{"formula": "bare (0001)-oriented cobalt surface", "case": "Ru atom (bonded to 6 C, and to 4 Co of the surface) of intact adsorbed RuCp2, coverage 1.19 per nm²", "xc": "RPBE ΔSCF on r2SCAN+rVV10 geometries", "remark": "not checked against measurements; partly dissociated, with a bond stretched by over 18%; at best metastable, as a reacted form is lower; about the mean of a spin-split line; less sure for a transition metal in a compound", "core-level Ru 3d5/2 binding-energy shift (relative to Ru bonded to 10 C in gaseous RuCp2, after adding the adsorbate-free surface's work function) [eV]": -1.22}